Within DFT (LDA), tin tungsten oxide (SnWO₅) (space group I4mm) (remark: doubtful: it includes the strain energy of another functional's geometry) is found to have a heat of formation of -1.92 eV per atom.
Within SCAN, intermetallic BaLi₂ (space group P6/mmm) (remark: doubtful: it includes the strain energy of another functional's geometry) is found to have a heat of formation of 0.03 eV per atom.
B₂AsSb (space group R3m) was studied in DFT (LDA) (remark: doubtful: it includes the strain energy of another functional's geometry), where its heat of formation equals 0.24 eV per atom.
Within DFT-PBE, Co₂Si₅P₇ (space group P2₁) is found to have a heat of formation of -0.28 eV per atom.
Within DFT-PBE, barium strontium zirconium oxide (BaSr₂Zr₃O₉) (space group Cmmm) is found to have a heat of formation of -3.28 eV per atom.
Mo₃Ge₂Si₄ (space group Fmm2) was studied in DFT (r2SCAN), where its heat of formation equals -0.32 eV per atom.
Within DFT-PBE, nickel(III) phosphate (NiPO₄) (space group P3₁21) is found to have a heat of formation of -1.48 eV per atom.
Within MACE-MPA-0 (machine-learned potential), a sheet of HfNbSe2Te2 is found to have a heat of formation of -0.85 eV per atom.
Within PBE+U, magnesium iron cobalt oxide (MgFeCo₄O₈) (space group I4̄m2) is found to have a heat of formation of -1.65 eV per atom.
Within DFT-PBE, lead strontium tin oxide (PbSrSn₂O₆) (space group P4mm) is found to have a heat of formation of -1.77 eV per atom.
In the lab, HgS (phase not stated) shows a formation enthalpy of -58.2 kJ/mol (298 K). wurtzite HgS (space group P63mc) (started as wurtzite) was studied in WC (remark: doubtful: it includes the strain energy of another functional's geometry), where its heat of formation equals -0.20 eV per atom.
Within DFT-PBE, InBAsSb (space group Pmm2) is found to have a heat of formation of 0.29 eV per atom.
intermetallic Pt₃In₅Al (space group P3m1) was studied in DFT-PBEsol, where its heat of formation equals -0.52 eV per atom.
scandium aluminum nitride (Sc₂AlN₃) (space group P3̄m1) was studied in PET-OMAD-S (machine-learned potential), where its heat of formation equals -1.80 eV per atom.
Within PET-OMat-S (machine-learned potential), TiCaAsBr (space group Pmm2) is found to have a heat of formation of -0.83 eV per atom.
strontium scandium niobium oxide (Sr₂ScNbO₆) (space group I4/mmm) was studied in DFT-PBEsol, where its heat of formation equals -3.21 eV per atom.